AlH2(iPr-amd) adsorbed on Al/Co-terminated CoAl(110), iPr-amd: N,N'-diisopropylacetamidinate by rev-vdW-DF2 → shortest bond from adsorbate Al to surface Co 2.40 Å, shortest bond from adsorbate Al to surface Al 2.88 Å, shortest bond from adsorbate H to surface Co 1.54 Å, Al-C bond length within the adsorbate 2.36 Å, longest C-C bond length within the adsorbate 1.53 Å, longest Al-N bond length within the adsorbate 1.95 Å